Calculated properties

* Ca2Au2PBi (space group P3m1), pressure: 4 GPa: HSE theoretical band gap 0.00 eV